Simulation summary

r²SCAN gives neutral V_Sb (8-fold site) in La4Sb3O4 [#5] (33-atom supercell) (remark: doubtful: the average over energy may be far from the value at the Fermi level itself, and can even change the other way) a D(E) averaged from about 0.4 eV below to about 0.4 eV above EF of 0.142 states/eV per atom.

LAK predicts that BaGaGe [#194] has a D(E) averaged from about 0.4 eV below to about 0.4 eV above EF of 0.412 states/eV per atom.

r2SCAN+rVV10 gives Ag_Pd in PdNiCuSn [#47] (25% Ag doping) a D(E) averaged from about 0.4 eV below to about 0.4 eV above EF of 0.432 states/eV per atom.

LDA gives YbRu2Ge2 [I4/mmm] a D(E) averaged from about 0.4 eV below to about 0.4 eV above EF of 0.550 states/eV per atom.

r²SCAN gives Ir3CuAl3 [#8] a D(E) averaged from about 0.4 eV below to about 0.4 eV above EF of 0.548 states/eV per atom.

r²SCAN gives Pt_Pd in orthorhombic TiPd martensite (1/16 substitution) a D(E) averaged from about 0.4 eV below to about 0.4 eV above EF of 1.061 states/eV per atom.

HSE gives neutral Pd_In in CrPd6In [#123] (32-atom supercell) a D(E) averaged from about 0.4 eV below to about 0.4 eV above EF of 0.533 states/eV per atom, a spin polarization near EF of -21.08 %, a net spin magnetic moment per cell of 2.052 μ_B and a largest local magnetic moment (spin contribution) of 3.591 μ_B.

OFR2 predicts that Fe_Ni in PdNiGe [#129] (25% Fe doping) has a D(E) averaged from about 0.4 eV below to about 0.4 eV above EF of 0.387 states/eV per atom, a spin polarization near EF of -46.91 %, a net spin magnetic moment per cell of 1.689 μ_B and a largest local magnetic moment (spin contribution) of 1.878 μ_B.